Computed values

When Ga2AlAsSb2 (space group #156) (+2.25% uniaxial strain along [0001]) is calculated with HSE06, the lowest optical phonon at the zone centre (negative if imaginary) is 49.33 cm⁻¹. When Pt4S3Se3Te2 (space group #156) (on the lattice of Hf4S3Se3Te2) is calculated with HSE06 (remark: doubtful: the gap is so narrow that the bands may be crossed or inverted), the theoretical smallest direct gap is 0.977 eV. We ran LDA on IBr (space group #14) and found that its volume is 32.7 Å³ per atom. We ran vdW-DF-cx on Sr2SBr2 (space group #166) and found that its electron effective mass is 0.73 electron masses. When Ti2Sn (space group P63/mmc) (+3% biaxial strain in the (0001) plane) is calculated with HSE12, the lowest optical phonon at the zone centre (negative if imaginary) is -129.4 cm⁻¹. When Ti2Nb2Ru (space group R-3m) is calculated with SCAN+rVV10, the theoretical band gap is 0.00 eV. We ran Stillinger-Weber (force field) on CdHg3S3Se (space group #160) and found that its lowest optical phonon at the zone centre (negative if imaginary) is 38.03 cm⁻¹. When Rb2PtSe2 (space group #71) is calculated with r²SCAN, the lowest optical phonon at the zone centre (negative if imaginary) is 54.04 cm⁻¹, the mean electronic relative permittivity is 5.359 and the long-wavelength refractive index (mean over directions) is 2.315.